First-principles data

crystal & symmetry & system & method & remark & result \\
\hline
sodium lithium manganese oxide (NaLiMn$_3$O$_6$) & C2 & +3% uniaxial strain along [100], other dimensions held & DFT (PBEsol) & - & average nearest-neighbor distance 1.956 Å; minimum first-shell distance around Mn 1.878 Å; distance from Mn to its farthest first-shell neighbor 2.246 Å \\
SrVBi2 & I4/mmm & -1.5% biaxial strain in the (001) plane, other dimensions held & DFT (PBEsol) & - & DOS within ~0.2 eV of E$_F$ 0.652 states/eV per atom; DOS spin polarization near E$_F$ 31.35 %; maximum local spin moment 2.418 μB; strain-induced change in total energy 4.445 meV per atom; avg. in-plane stress (+ = tension) -1.604 GPa \\
SnGe$_3$O$_8$ & P2 & +2% uniaxial strain along [001] & PET-OMat-S (machine-learned potential) & - & strain-induced change in total energy 3.490 meV per atom; applied uniaxial stress (σ > 0 for tension) 5.459 GPa \\
Ti$_2$Ni$_2$GeSi & Pmn2$_1$ & - & SevenNet-0 (machine-learned potential) & - & E$_f$ -0.80 eV per atom \\
yttrium scandium indium nitride (Y$_2$ScInN$_4$) & R-3m & - & DFT (r2SCAN) & - & compression modulus 181 GPa \\
NiRu & R-3m & +3.6% biaxial strain in the (0001) plane & DFT (PBE) & - & atomic volume 13.3 Å³ per atom \\
tetragonal ZrOS & P4/nmm & +2% biaxial strain in the (001) plane & DFT-LDA & without LO-TO splitting & maximum zone-center phonon frequency (no LO-TO splitting) 553 cm^-1 \\
platinum cobalt silicide (PtCoSi$_4$) & R-3m & - & DFT-LDA & - & E$_f$ -0.57 eV per atom \\
intermetallic CoNiCu & P3m1 & +1.5% biaxial strain in the (10-10) plane, other dimensions held & EAM (force field) & - & strain-induced change in total energy 5.196 meV per atom; avg. in-plane stress (+ = tension) 4.717 GPa \\
γ-TiH & P4$_2$/mmc & -1.2% biaxial strain in the (001) plane & WC & - & atomic volume 9.5 Å³ per atom \\
Al4P2AsSb & R3m & - & GFN1-xTB (tight binding) & - & elastic stiffness constant C$_{44}$ 4.24 GPa; Poisson's ratio (Hill) 0.414; empirically estimated Vickers hardness 1.922 GPa; longitudinal sound velocity v$_l$ (polycrystalline) 5.021 km/s; transverse acoustic velocity v$_T$ in polycrystalline form 1.926 km/s; Θ$_D$ (elastic) 231.5 K \\
lanthanum iron telluride (LaFeTe$_3$) & Pm-3m & - & WC & - & calculated energy band gap 0.00 eV \\
indium gallium aluminum oxide (In$_2$GaAlO$_6$) & P-6m2 & - & DFT (PBE) & - & calculated energy band gap 1.87 eV \\
SnSi3O8 & Immm & - & MACE-MPA-0 (machine-learned potential) & - & lowest ω$_{opt}$(Γ) (< 0 if imaginary) 26.88 cm^-1 \\
MnFe2Pd3 & P2/m & - & DFT (r2SCAN) & - & DOS within ~0.2 eV of E$_F$ 0.532 states/eV per atom; DOS spin polarization near E$_F$ -51.19 %; maximum local spin moment 4.046 μB \\
CoNi3Ge2Si2 & Pm & - & SevenNet-l3i5 (machine-learned potential) & - & G$_{Hill}$ 45.43 GPa; VRH Young's modulus 124.5 GPa \\